Computed values

Zn6S2TeSe3 in P1, triclinic, uniaxially strained by -1.5% along [001] by r²SCAN → strain-induced change in total energy 1.335 meV atom⁻¹, uniaxial normal stress (compression negative) -1.255 GPa
tetragonal barium dioxide, uniaxially strained by -2% along [100] by PET-MAD-S 1.6 (machine-learned potential) → strain-induced change in total energy 2.147 meV atom⁻¹, uniaxial normal stress (compression negative) -2.043 GPa
In2GaAlP4 in Cm, -3.6% biaxial strain in the (100) plane by LDA → strain-induced change in total energy 32.50 meV atom⁻¹, ⟨σ∥⟩ (tension positive) -6.641 GPa
half-Heusler TiPtGe in F-43m, cubic, +1.6% equibiaxial strain in (001), other strain components zero by AM05 → strain-induced change in total energy 9.335 meV atom⁻¹, ⟨σ∥⟩ (tension positive) 5.256 GPa
Ga3AlN4 in P-43m, cubic, under biaxial strain of +2.4% in the (001) plane by GFN1-xTB (tight binding) → strain-induced change in total energy 6.547 meV atom⁻¹, ⟨σ∥⟩ (tension positive) 3.330 GPa
TiPtS3Se in P3m1, trigonal, under biaxial strain of -0.8% in the (0001) plane by r²SCAN+D3(BJ) → strain-induced change in total energy 1.417 meV atom⁻¹, ⟨σ∥⟩ (tension positive) -1.451 GPa
Sr2CdO3 in Imm2, +1.6% biaxial strain in the (001) plane by OFR2 → strain-induced change in total energy 4.457 meV atom⁻¹, ⟨σ∥⟩ (tension positive) 2.921 GPa
GeAsSe in Pnna, orthorhombic, under biaxial strain of +3% in the (001) plane by r²SCAN+D3(BJ) → strain-induced change in total energy 13.17 meV atom⁻¹, ⟨σ∥⟩ (tension positive) 2.616 GPa